First-principles data

formula & system & functional & remark & Mo-H bond distance [Å] & distance from Mo to its nearest bonded O neighbour [Å] & maximum bond distance r_max(Mo–O) [Å] & shortest Mo–Mo bond length [Å] & longest Mo–Mo bond length [Å] \\
\hline
p(2×1)-O/Mo(110) (0.5 ML, threefold hollow) & surface Mo atom (bonded to H, 2 O and 10 Mo; 1.1 Å below the adsorbate-free surface's top heavy atom) beside reacted SiH3(NiPr2) (split into C6H16NSi (on O) and H (on Mo)), coverage 0.89 × 10¹⁴ cm⁻² & r²SCAN+rVV10 & other products may be lower & 1.99 & 2.04 & 2.22 & 2.65 & 3.20 \\